DFT results

- orthorhombic Mn2CoKO6 (#63): r2SCAN+U density 3.77 g/cm³
- orthorhombic B2O3 (#43): r2SCAN meta-GGA density 1.92 g/cm³, decomposition energy ΔE_d (compound minus competing phases) 55 meV atom⁻¹, atomization energy per atom 6.67 eV atom⁻¹ [lab value: B2O3 (amorphous): density 1.81 g/cm³ (298 K); B2O3 (phase not stated): cohesive energy 6.467 eV per atom (heats of formation)]
- tetragonal K2CN2 (#139): r2SCAN meta-GGA density 1.62 g/cm³, atomization energy per atom 4.31 eV atom⁻¹
- monoclinic ZrAlSe3 (#14): r2SCAN meta-GGA density 4.42 g/cm³, atomization energy per atom 4.63 eV atom⁻¹, DOS at the Fermi level 0.332 per eV per atom